With DFT (r2SCAN), we obtain for sigma-5 (310)[001] symmetric tilt grain boundary in fcc Ir with In impurity (most stable site, one solute atom per 0.94 nm²) a distance from the In solute to the nearest Ir atom of 2.75 Å, a Bader charge of the In solute of 1.03 e and a V$_{Vor}$(In solute) of 17.9 Å^3.